Calculated properties

| crystal | theory | remark | ΔE_ads from the free atom (negative = exothermic) [eV] |
|---|---|---|---|
| isolated Cu adatom on Cu(100) with 0.25 ML of Zn substituted into the surface layer | r2SCAN+rVV10 | this method missed its lab check on metal adatoms; the added element's arrangement is assumed | -3.342 |
| Ru adatom on a pseudomorphic monolayer of Rh on Ru(0001) | RPBE | the same calculation in r2SCAN+rVV10 missed its lab check on metal adatoms; the added element's arrangement is assumed | -3.904 |
| single Cu adatom on W(110) with Ru in a quarter of its top layer | r2SCAN+rVV10 | this method missed its lab check on metal adatoms; the added element's arrangement is assumed | -3.917 |